ReWCr10 (C2/m)
functional: r²SCAN
remark: doubtful
spin polarisation near the Fermi level: 10.77 %
highest zone-centre vibration of the computed cell: 309.9 cm⁻¹
largest spin moment on one atom: 2.468 μB
energy of mixing from WCr5 and ReCr5 in the Cmmm structure: -3.554 meV/atom

In5Al3As8 (R3m)
functional: r²SCAN+rVV10
remark: doubtful: it includes the strain energy of another functional's geometry
formation energy: -0.43 eV per atom